Calculated properties

At the hybrid DFT (HSE06) level, K3NiO2 (P42/mnm) (-3% biaxial strain in the (110) plane) shows a maximum spin magnetic moment on a single atom of 0.932 μB.
According to hybrid DFT (HSE06), ZnCd$_2$PbSe$_4$ (Cm) (biaxial ε$_∥$ = +1.6%, (010) plane) has a theoretical energy gap of 0.9 eV.
According to SevenNet-0 (machine-learned potential), Lu$_3$CaSe$_4$ (Cmmm) has a lowest optical-branch frequency at the BZ center (negative for an imaginary mode) of 12.53 cm-1.
At the DFT (PBEsol) level, Sn$_4$LiNaCl$_{10}$ (I422) (remark: doubtful) shows a harmonic average of the effective mass of holes over crystal directions of 1.013 mₑ.
At the optPBE-vdW level, Mo$_4$Ti (I4/m) shows a D(E) averaged from about 0.2 eV below to about 0.2 eV above E$_F$ of 0.627 states/eV per atom.
According to SevenNet-l3i5+D3(BJ) (machine-learned potential), K$_3$TeO$_3$F$_3$ (R3) (biaxial ε$_∥$ = +1.5%, (0001) plane) has a strain-induced change in total energy of 1.561 meV atom⁻¹ and an average in-plane normal stress (+ tensile, − compressive) of 0.948 GPa.
At the DFT (PBEsol) level, Ba2Cu4Sn3Bi (P-4m2) (+2% biaxial strain in the (100) plane) shows an average volume per atom of 24 Å³ per atom.
According to r2SCAN+rVV10, Ti$_5$Co$_6$Ta (Cmmm) has an average volume per atom of 13 Å³ per atom.
According to DFT (PBEsol), SnNiAuAg (P3m1) has a D(E) averaged from about 0.2 eV below to about 0.2 eV above E$_F$ of 0.403 states/eV per atom and an avg. Fermi velocity v$_F$ of 5.847 10⁵ m/s.
At the hybrid DFT (HSE06) level, PtSrH$_4$ (Immm) shows a theoretical smallest direct gap of 2.945 eV and a harmonic average of the effective mass of holes over crystal directions of 0.576 mₑ.
According to optB88-vdW, Sr2HfNbO6 (P4/mmm) has an E$_{form}$ of -3.5 eV per atom.
At the DFT (r2SCAN) level, Ti$_3$Sr$_2$BaO$_9$ (P$\bar{3}$m1) (+2.4% (0001) biaxial strain, out-of-plane dimension fixed) shows a harmonic average of the effective mass of holes over crystal directions of 1.271 mₑ, a strain-induced change in total energy of 17.90 meV atom⁻¹ and an average in-plane normal stress (+ tensile, − compressive) of 9.707 GPa.
At the MACE-MPA-0 (machine-learned potential) level, GaY$_2$MgO (P4/mmm) shows an E$_{form}$ of -1.4 eV per atom.
According to HISS, FeScC$_2$ (Amm2) (biaxial ε$_∥$ = +1.6%, (001) plane) has a net spin moment of 0.5 Bohr magnetons per atom.
At the hybrid DFT (HSE06) level, Al$_4$Cu$_2$Ir (Cmmm) shows a lowest optical-branch frequency at the BZ center (negative for an imaginary mode) of 101.8 cm-1.
According to PBEsol+DMFT, Al$_3$Ag$_3$Co$_2$ (P4/mmm) (external pressure of 2.5 GPa) has a largest persistent d-electron local moment in the paramagnet of 0.368 μB, a largest instantaneous d-shell magnetic moment of 1.372 μB and a mass enhancement factor of 1.651.